Simulation summary

When a Si monovacancy in zircon-type hafnium silicate (μ_tot(q = -3) = 1 μB, μ_tot(q = -4) = 0 μB, q = -3 in a metastable atomic configuration) is calculated with HISS + one-dimensional multiphonon theory with HSE06 coupling (remark: one charge is never the lowest (negative U); an unsure charge correction; the carrier changes its orbital on the way; from an extrapolated curve; other routes probably dominate; such values missed their lab check badly, and real capture can be far faster), the σp (direct multiphonon, 300 K, q = -4) is 1.6e-19 cm².

We ran r2SCAN on an O atom (bonded to 1 Ga and 2 Zn; to 2 Ga and 2 Zn without the defect; 2.58 Å from the defect) at an O vacancy holding one H (charge +1; as H on metal; the missing O was bonded to 2 Ga and 2 Zn; nearest metals Ga at 1.9 Å, Zn at 2.0 Å, Zn at 2.3 Å, Ga at 2.4 Å and Ga at 3.2 Å) in a-Ga-Zn-O (cation ratio Ga:Zn = 5:1) (remark: not checked against measurements; a learned potential made the glass; without the cell's charged background, about 0.2 eV higher per unit of positive charge; with the core hole its sign may differ) and found that its initial-state contribution to the O 1s binding energy shift from the average over O atoms in the defect-free film is -0.78 eV and its initial-state contribution to the O 1s binding energy shift, referenced to the same atom with no defect present is -0.24 eV.

We ran LC-ωPBE-D3(BJ)/SMD//B3LYP-D4 with no outer waters on the aqueous conversion of [Sc(OH)(H2O)5]²⁺ (octahedral, singlet) to [Sc(OH)(H2O)7]²⁺ (dodecahedral, singlet) (balanced with H2O(l)) (remark: not checked against measurements) and found that its standard Gibbs free energy change at 25 °C is 42.3 kJ/mol.

We ran r2SCAN on an O atom (neighbours Zn at 2.00 Å (which has 4 O), In at 2.11 Å (5 O), In at 2.19 Å (5 O), In at 2.40 Å (6 O); 3.39 Å from the defect) at an O vacancy holding one H (charge +1; as H on metal; the missing O was bonded to 4 In and 1 Zn; nearest metals Zn at 1.9 Å, In at 2.4 Å, In at 2.6 Å, In at 2.8 Å and In at 2.8 Å) in a-In-Zn-O (cation ratio In:Zn = 5:1) (remark: not checked against measurements; a learned potential made the glass; without the cell's charged background, about 0.2 eV higher per unit of positive charge; with the core hole its sign may differ) and found that its initial-state contribution to the O 1s binding energy shift from the average over O atoms in the defect-free film is 0.37 eV and its initial-state contribution to the O 1s binding energy shift, referenced to the same atom with no defect present is 0.48 eV.

When an isolated slab with 8 metal-atom layers built from bulk ferroelectric Pca21 ZrO2 in the (011) orientation (P ∥ c, Cl⁻(ads) on the P+ face and H⁺(ads) on the P− face, 1 of each per 38 Å² cell) is calculated with r2SCAN+rVV10 (remark: not checked against measurements; sensitive to the arrangement of H), the vacuum level (VL) offset of the +P face with respect to the −P face is 2.62 eV.

When substitutional Bi on the Al site in ordered In0.125Al0.875N (space group Cm, #8) (atomically ordered alloy, substitution at the 2a Wyckoff site, 4 neighbouring N atoms, average site–N distance 1.91 Å) is calculated with G0W0@r2SCAN + r2SCAN relaxation energies (remark: spin-orbit coupling matters here, and is left out; the host's gap may be too narrow; not converged with the cell's size; not checked against measurements), the (2+/1+) CTL above the VBM is 1.69 eV and the (1+/0) CTL above the VBM is 2.41 eV.

When the gas-phase dissociative electron attachment e⁻ + CF2Br → CFBr⁻ + F is calculated with PBE0-D3(BJ)//ωB97X-D3(BJ) (remark: not checked against measurements), the thermodynamic threshold (T = 0 K) is 2.80 eV.

When substitutional H on the O site in bixbyite indium oxide (space group Ia-3, #206) (charge state +1, free-carrier scattering neglected, defect concentration 1 × 10²⁰ cm⁻³) is calculated with PBEsol (partly with r2SCAN force constants) + T-matrix and Boltzmann transport (remark: the same calculation in r2SCAN missed its lab check on dopants that give free carriers; the defect's scattering is probably a little low; rough, as an atom is too loosely held to be harmonic), the relative reduction in κph (300 K) is 23 % and the additional thermal resistivity at 300 K is 23 m K/kW.

We ran r2SCAN+rVV10 on a shorted metal-ferroelectric-metal structure of Pca2_1 Hf0.5Zr0.5O2(001) with Mo(110) as top and bottom electrodes (single-domain ordered alloy 8 cation planes thick, atomically sharp interfaces, body-centered cubic molybdenum strained to the film, polarization measured from cubic fluorite, top contact with 1/2 additional hydrogen atoms per outermost cation) (remark: not checked against measurements) and found that its difference in average electron barrier height of the two interfaces (polarization up minus down) is 0.27 eV, its ΔE (Pup state minus P_down state) is -0.20 J m-2 and its VTE at which both polarities are equally favorable in energy (first-order estimate) is 0.18 V.

When gaseous SnCl2⁻ (doublet, anion of: tin dichloride) is calculated with ωB97X-D3(BJ), the Sn(center)–Cl(ligand) distance is 2.481 Å and the θ_Cl-Sn-Cl is 97 degrees.

When an O atom (bonded to C and Si, and to Hf of the surface) of intact adsorbed SiMe3(OEt) on am-HfO2 with a surface OH concentration of 6.7 per nm² (surface concentration Γ = 0.84 nm⁻²) is calculated with HSE06 ΔSCF on r2SCAN+rVV10 geometries (remark: its lab check passed, but had no case like this; one small patch, and a learned potential made the glass), the EB(O 1s) (adsorbate-free surface E_vac = 0, calibrated to one experimental line) is 537.09 eV and the O 1s CLS relative to the substrate component is 2.74 eV.

When an O atom (bonded to 2 In and 1 Ga; 3.52 Å from the defect) at interstitial H (charge +1; as a hydroxyl; nearest metals Zn at 2.6 Å, Ga at 2.6 Å, Zn at 2.7 Å, In at 2.8 Å and In at 3.2 Å) in a-InGaZnO4 obtained at a quenching rate of 3 K ps⁻¹ is calculated with LAK on r2SCAN geometries (remark: such values missed their lab check; a learned potential made the glass; includes a lasting rearrangement of the glass), the nuclear quadrupole coupling constant C_Q of ¹⁷O is 4.17 MHz.

When TiO2 (rutile) ((111) film strained 50% of the way to the lattice of RhO2, space group Imma, the ideal rutile cell's axes a ≤ b) is calculated with PBEsol (remark: not checked against measurements), the unit-cell dimension a is 4.565 Å, the b-axis lattice constant is 4.565 Å, the c-axis lattice constant is 2.954 Å, the formula unit volume Vfu is 30.77 Å³ and the largest deviation of α, β or γ from 90° is 0.9 degrees.

When the reaction O-H* + Hf(NMe2)4 → O-Hf(NMe2)3* + HNMe2 (Hf(NMe2)4 = tetrakis(dimethylamido)hafnium) at a full inhibitor layer of (3-aminopropyl)triethoxysilane (bound by APTES + H* → SiC7H18NO2* + C2H6O; 1.4 per nm²) on amorphous SiO2 with 4.1 OH per nm² (1.45 nm² cell, gas at 10 Pa) is calculated with transition-state theory on r2SCAN+rVV10 (remark: not checked against measurements; from a constrained structure, not a true saddle; one patch of a glass that a learned potential made; the slab has a lower form; with estimated vibrations), the log10 of the net rate per site in s⁻¹ at 150 °C, for this reaction in the absence of competing ones is 1.7, the log10 of the net rate per site in s⁻¹ at 250 °C, for this reaction in the absence of competing ones is 0.8 and the log10 of the net rate per site in s⁻¹ at 350 °C, for this reaction in the absence of competing ones is 0.3.

We ran DD-PBE0 on N on O's site in amorphous In-Ga-Zn oxide (In:Ga:Zn = 2:1:2) (Fermi level at the conduction band minimum, against ½N2 and ½O2) (remark: a learned potential made the glass; not checked against measurements, and a related check on crystals missed; a single hole may be bound too weakly) and found that its std. dev. of formation energy over sites, q = 0 is 0.15 eV.

When an isolated pair of neutral Mg and As atoms (lowest electronic state found, positive if the As end is positive) is calculated with scalar-relativistic r2SCAN, the μ at 0.5 Å separation is 0.51 D, the μ at 0.6 Å separation is -1.09 D, the μ at 0.7 Å separation is -0.68 D, the μ at 0.8 Å separation is -0.94 D, the μ at 0.9 Å separation is -1.27 D and the μ at 1 Å separation is -1.55 D.

We ran r2SCAN+rVV10 on perovskite (SrTiO3)_8 containing 4 substitutional Ca at Sr positions (one quasi-random cell, (110) film clamped to the lattice of SrRuO3, space group P1, pseudocubic axes a ≤ b) (remark: not checked against measurements; the perovskite cell's tilts and polarity may come from its cation order; functionals give different space groups; for one orientation of the dopants) and found that its average cation–anion–cation bond angle between linked octahedra is 161.2 degrees and its largest deviation of α, β or γ from 90° is 0.9 degrees.

When an isolated pair of neutral Zn and Ag atoms (lowest electronic state found, head-on collision, by centre-of-mass energy) is calculated with scalar-relativistic r2SCAN (remark: not checked against measurements), the distance of closest approach at 1 eV is 1.951 Å, the distance of closest approach at 3 eV is 1.807 Å, the distance of closest approach at 10 eV is 1.589 Å, the distance of closest approach at 30 eV is 1.360 Å, the distance of closest approach at 100 eV is 1.100 Å and the distance of closest approach at 300 eV is 0.855 Å.

When P42/nmc tetragonal Hf0.5Zr0.5O2 containing 6.25% gallium and 6.25% tantalum on the metal sites (zero external stress, random alloy modelled by one Hf14Zr14Ga2Ta2O64 SQS) is calculated with HSE06 on r2SCAN+rVV10 geometries (remark: not checked against measurements), the highest occupied level relative to that of the polar Pca2_1 phase, aligned at the anions is -0.09 eV and the anion-aligned conduction band edge, with the polar Pca21 phase's conduction band edge as zero is -0.06 eV.

We ran LDA on BaZrO3 with the perovskite structure (single-domain I4/mcm film, (001) orientation, biaxial strain of -3%, a ≤ b in pseudocubic notation, fixed cell at 0 K) (remark: not checked against measurements) and found that its cross-plane relative permittivity εr from the D–E chord between ±1 MV/cm is 64.1, its out-of-plane induced polarization at 1 MV/cm is 5.58 μC cm⁻² and its out-of-plane Wst at 1 MV/cm is 2.68 J/cm³.

When off-center Cl_Zr in Al3Zr (zirconium trialuminide) (space group I4/mmm, #139) (D0₂₃ structure) is calculated with r2SCAN (remark: not checked against measurements), the ΔEf relative to the most stable Cl site (Al-rich limit set by E_f = 0 for a native defect) is 0.00 eV, the ΔEf relative to the most stable Cl site (Zr-rich limit set by E_f = 0 for a native defect) is 1.61 eV and the relative formation energy of Cl (most stable site = 0) at chemical potentials midway between the two limits is 0.00 eV.

When W(CO)6 adsorbed on amorphous Si3N4 with 4.3 NH2 and 4.3 NH per 100 Å² of surface (simulation cell cross-section 1.16 nm²) is calculated with transition-state theory on rev-vdW-DF2//r2SCAN+rVV10 (remark: not checked against measurements; one patch of a glass that a learned potential made; the slab has a lower form), the 150 °C rate constant for desorption as the intact molecule, as log10(k/s⁻¹) is 12.6.

When an O atom (bonded to 2 In and 2 Zn; 3.67 Å from the defect) at interstitial H (charge +1; as a hydroxyl; nearest metals Zn at 2.3 Å, In at 2.6 Å, In at 2.8 Å, In at 2.9 Å and Zn at 3.2 Å) in amorphous In-Zn oxide (In:Zn = 1:2) is calculated with r2SCAN (remark: such values missed their lab check; a learned potential made the glass), the nuclear quadrupole coupling constant C_Q of ¹⁷O is -1.41 MHz and the EFG tensor asymmetry is 0.88.

When the removal of one surface atom as AlF3(g) on F-substituted α-Al2O3(0001) (initially bare, 10.2 O replaced per nm², 2 F per replaced O) (1.37 nm^2 surface supercell) is calculated with HSE06//r2SCAN+rVV10 (remark: not checked against measurements; a rebuilt layer, which a real surface needn't reach; an upper bound), the removal energy of the most easily removed site found, with surface species providing any ligands is 2.11 eV.